Computed values

With r²SCAN+rVV10, we obtain for yttrium on the hafnium sublattice at the 90-degree head-to-tail (011) domain wall in Pca21-phase HfO2 ((a,c,b) twin with b↔c, q = -1 defect at (0.5, 0.5, 0) in nonpolar parent cell coordinates, DW area 74 Å² per defect) a shortest yttrium bond at the most stable domain-wall position of 2.16 Å, a Bader partial charge of the yttrium atom at its most favorable site at the domain wall of 2.25 e, a d_min(Y) in the preferred domain of 2.15 Å and a Bader partial charge of the yttrium atom in its preferred domain of 2.25 e. Calculations on the reaction CHNH2* → NH2* + CH* on Co/Si-terminated CoSi2(110) with harmonic transition-state theory on r²SCAN+rVV10//rev-vdW-DF2 (remark: the same calculation in rev-vdW-DF2 missed its lab check on barriers) yield a log10 k_fwd (s⁻¹) at 200 °C of 0.4, a log10 k_fwd (s⁻¹) at 300 °C of 2.7, a log10 k_fwd (s⁻¹) at 400 °C of 4.3 and a log10 of the reverse rate constant in s⁻¹ at 300 °C, per site at unit coverages of -6.5. With RPBE//r²SCAN+rVV10, we obtain for the reaction HfCl4 → HfCl3* + Cl* (dissociative adsorption) on bare bixbyite In2O3(111) (1.78 nm² cell) (remark: r2SCAN+rVV10 missed its lab check on barriers; a lower path may exist; other bonds change too) an activation barrier from the start of the path of 0.46 eV, an apparent activation energy (TS relative to the separated reactants) of -0.74 eV and a reverse activation barrier Ea(rev) of 0.08 eV. With r²SCAN, we obtain for N on O's site in anatase TiO2 (space group I41/amd) (charge -1) (remark: such values missed their lab check, which had only other elements) an initial-state Ti 2p core-level binding-energy shift relative to the perfect crystal, averaged over 3 atoms 1.9 Å from the defect center of -0.60 eV and an initial-state Ti 2p core-level binding-energy shift relative to the perfect crystal, averaged over 2 atoms 4.3 Å from the defect center of -0.15 eV. With ωB97M-V/SMD//B3LYP-D4, we obtain for the second saddle point along the reaction coordinate for Si–Sn cleavage by HF2⁻ in water (SiGeSn modeled as a SiF3-SnH3 cluster) (3 further explicit waters, etchant at 1 mol/L, associative path; at this point: Si-F forms and H transfer) a bond order (Wiberg) of the Si–Sn linkage to the departing fragment of 0.84, a q_IAO(central Si) of 1.66 e, an IAO charge q(Sn) of the leaving atom of 0.34 e and a Wiberg bond index of the forming Si–F bond of 0.14. Calculations on interstitial Li in MgO (space group Fm-3m) (charge +1, no free-carrier scattering, 1e20 defects/cm³) with r²SCAN + T-matrix and Boltzmann transport (remark: this method missed its lab check on dopants that give free carriers; the defect's scattering is probably a little low) yield an average phonon-defect relaxation rate 1/τ at 2 THz, force-constant change only of 2.8 ns⁻¹, an average phonon-defect relaxation rate 1/τ at 3 THz, force-constant change only of 16 ns⁻¹, an average phonon-defect relaxation rate 1/τ at 4 THz, force-constant change only of 50 ns⁻¹, an average phonon-defect relaxation rate 1/τ at 6 THz, force-constant change only of 99 ns⁻¹, an average phonon-defect relaxation rate 1/τ at 8 THz, force-constant change only of 140 ns⁻¹ and an average phonon-defect relaxation rate 1/τ at 12 THz, force-constant change only of 190 ns⁻¹. With HSE06 (relaxed in HSE06), we obtain for N on O's site in amorphous In-Ga-Zn oxide (In:Ga:Zn = 1:1:2) (at an O site originally bonded to Ga at 1.86 Å, Ga at 1.88 Å, Zn at 1.99 Å, Fermi level at the conduction band minimum, against ½N2 and ½O2) (remark: a learned potential made the glass; not checked against measurements, and a related check on crystals missed; one site in one model; includes a lasting rearrangement of the glass) a formation energy in charge state +1 of 6.10 eV. Calculations on a free-standing (100) film of 6 cation layers cut from polar orthorhombic (Pca21) ZrO2 (polar axis c, 1×2 cell, bare, doped with 1 Sr for Zr and 1 O vacancy per 51 Å² cell, dopants in the outermost cation layer) with one-shot HSE06 on r²SCAN+rVV10 orbitals and geometries (remark: not checked against measurements) yield a solution energy relative to rock-salt SrO and monoclinic ZrO2 of -0.681 eV per Sr. Calculations on C at the Σ3 symmetric tilt boundary with (111) boundary plane and [1-10] tilt axis in fcc Ir (most favorable segregation site, 1 solute per 0.77 nm²) with r²SCAN yield a minimum C-Ir distance from the solute of 2.03 Å, a Bader charge on the C solute atom of -0.67 e and a V_Voronoi of the C solute of 8.4 Å^3. Calculations on a parallel MoS2 bilayer at 50% of the in-plane displacement from AbA BcB to AbA CaC (anion sites in capitals, lowest plane first, at a biaxial strain of -4%) with rev-vdW-DF2 (remark: not checked against measurements; sensitive to the choice of valence shells) yield an energy difference ΔE with respect to the AbA BcB stacking order of 13.51 meV per unit cell and a d_int (distance between the layers' facing atomic planes) of 3.193 Å. With B2GP-PLYP-D3(BJ)//ωB97X-D3(BJ), we obtain for the gas-phase ion-pair formation e⁻ + BH(NMe3) → B(NMe3)⁺ + H⁻ + e⁻ (remark: not checked against measurements; a ground state's spin is unsure) a thermodynamic threshold (T = 0 K) of 8.21 eV. With HSE06-D3(BJ)//r²SCAN+rVV10, we obtain for the etch step (*O)SiF3 + HCl(g) → *OH + SiClF3(g) (HCl breaking the last Si-O back bond; once the site has reacted with 2 HF) on amorphous SiO2 with an OH coverage of 4.1 nm⁻² (reactant-state bonds at one Si centre: r(Si–F) = 1.57/1.57/1.57 Å, r(Si–O) = 1.59 Å, cell area = 1.45 nm²) (remark: not checked against measurements; one patch of a glass that a learned potential made; one site of one small amorphous model; the surface is metastable, as it has a lower form) a pre-reaction adsorption energy, negative for a bound state of -0.59 eV, a reaction energy from the separated reactants to the separated products of 0.68 eV, a most favorable ΔEr among the sites examined, with reactants and products both at infinite separation of 0.47 eV and an energy change from the separated reactants to the products as adsorbed, desorption not included of 0.30 eV. Calculations on the aqueous cleavage of the Si-O bond of Si(OH)3-OSn(OH)3 (a cluster model of a silicate of Sn) by HF (3 further explicit waters, etchant at 1 mol/L, an alternative to the lowest path found, associative path) with r²SCAN-D4/SMD//B3LYP-D4 (remark: this method missed its lab check; the metal has fewer neighbors than in many solids, so may react far more easily than its film; the metal may hold too few waters; forms with a further bridge, which can be much lower, were left out) yield a Gibbs free energy barrier at 25 °C (largest rise from the reactants or any preceding minimum) of 61.7 kJ/mol. Calculations on the reaction Al* + 3 F* + SiH4(g) → Al vacancy + AlHF2(g) + SiH3F(g) at a top Al atom (originally bonded to 3 F and 3 O) on fluorinated α-Al2O3(0001), with 10.2 F per nm² (in a rebuilt form of the surface, 1.37 nm² cell) with ωB97M-V//r²SCAN+rVV10 (remark: r2SCAN+rVV10 missed its lab check on which materials etch; the starting site has a lower form; the surface has many rebuilt forms, and lower ones may exist) yield an energy of the overall reaction per atom removed of 4.99 eV. With HSE06, we obtain for O interstitial in an amorphous Ga-Zn mixed oxide (Ga:Zn = 1:5 by moles of metal) (site geometry at q = 0: peroxide, O(1)–Zn 1.93, 2.08 Å, O(2)–Zn 1.94, 1.98 Å, EF = EC, ½O2 reference) (remark: a learned potential made the glass; not checked against measurements, and a related check on crystals missed; one site in one model) a formation energy in charge state 0 of 0.86 eV. Calculations on gaseous Fe(CO)3(N2)⁺ (quartet, cation of: tricarbonyl(dinitrogen)iron) with ωB97X-D3(BJ) (remark: a ground state's spin is unsure) yield a distance from central Fe to ligand C of 2.024 Å, a distance from central Fe to ligand N of 2.121 Å, a narrowest C–Fe–C angle of 110 deg, a largest carbon–iron–carbon bond angle of 111 deg, a smallest angle subtended at iron by its carbon and nitrogen neighbours of 108 deg and a widest angle at iron between Fe–C and Fe–N bonds of 109 deg. Calculations on outward diffusion of H at the Al-terminated RuAl(100) surface (the most weakly bound atom of an adsorbed layer of 9.8 H atoms/nm² (7 per cell), with the others left on the surface, from its most stable site up to 2.15 Å deep to that on the surface, no tunneling) with RPBE + harmonic transition-state theory on rescaled rev-vdW-DF2 geometries and vibrations (remark: not checked against measurements) yield a log₁₀ k (T = 200 °C, k in s⁻¹) of 11.4, a log₁₀ k (T = 300 °C, k in s⁻¹) of 11.7 and a log₁₀ k (T = 400 °C, k in s⁻¹) of 12.0. With HSE06 ΔSCF on r²SCAN geometries, we obtain for the C_Si–O_i center in beta-trisilicon tetranitride (space group No. 176) (charge -2, atom: C with 1 O at 1.23 Å and 2 N at 1.43 to 1.44 Å, part of the defect) (remark: such values missed their lab check) a C 1s BE shift referenced to the carbon-on-silicon defect with charge 0 of -1.71 eV. With r²SCAN-D4/SMD//B3LYP-D4, we obtain for the aqueous cleavage of the Si-O bond of Si(OH)3-OZr(OH)3 (a cluster model of a silicate of Zr) by OH⁻ (3 further explicit waters, etchant at 1 mol/L, associative path) (remark: this method missed its lab check; in ωB97M-V/SMD it lies below a neighboring minimum, so is no barrier from that side; includes the metal's uptake of water; the metal may hold too few waters; forms with a further bridge, which can be much lower, were left out) a G(TS2) − G(separated reactants) for H transfer at 25 °C of -9.6 kJ/mol. Calculations on the Σ15 (5-12)[11-2] symmetric tilt grain boundary in bcc Fe with r²SCAN (remark: r2SCAN probably overstates its magnetism) yield a radius of the largest sphere that contains no nucleus of 1.88 Å. With r²SCAN+rVV10, we obtain for 1,2,4-triazole adsorbed on TiN(111), with a full layer of O in the places of the next N (coverage 1.08 per nm², intact) (remark: an idealized termination; a bond of the surface opens) a Bader net charge on the adsorbed molecule or its fragments of 0.13 e and a Δφ upon adsorption of -2.40 eV. With LAK on r²SCAN geometries, we obtain for an O atom (neighbours Ga at 1.89 Å (which has 4 O), Ga at 2.02 Å (4 O), Ga at 2.10 Å (6 O), In at 2.26 Å (5 O); 2.62 Å from the defect) at an O vacancy (charge +1; the missing O was bonded to 1 In and 2 Ga; nearest metals Ga at 1.9 Å, In at 2.2 Å, Ga at 2.4 Å, Ga at 3.4 Å and Ga at 3.7 Å) in amorphous In-Ga oxide (In:Ga = 1:5) (remark: not checked against measurements; a learned potential made the glass; this form is never the stable one in HSE06) a Fermi contact coupling A_iso of ¹⁷O of -109 MHz, a principal ¹⁷O HFCC (smallest in magnitude) of -94.0 MHz, a ¹⁷O hyperfine coupling Ayy (intermediate-magnitude principal value) of -95.0 MHz and a largest-magnitude principal component of the oxygen-17 hyperfine interaction of -138 MHz. Calculations on EtSH adsorbed on bare NiSi(010), in the setting Pnma, whose b is the shortest axis (adsorbed as the whole molecule, 0.89 per square nanometre) with vdW-DF2 (remark: not checked against measurements; the thin slab distorts; the surface is metastable, as it has a lower form; at best metastable, as a reacted form is lower in r2SCAN+rVV10) yield an adsorption energy (negative if bound) of -0.60 eV. With r²SCAN+rVV10//rev-vdW-DF2, we obtain for an adlayer of dmap on Al-terminated θ-CuAl2(001) (1.46 nm² cell, dmap: 1-dimethylamino-2-propoxide) (remark: not checked against measurements; the surface itself rearranges; may be far too high, as forms that rebuild the surface were set aside) a ΔEf per adsorbate at θ = 4.8 nm⁻² (ref. CH4(g), H2O(g), NH3(g), H2(g)) of 3.91 eV.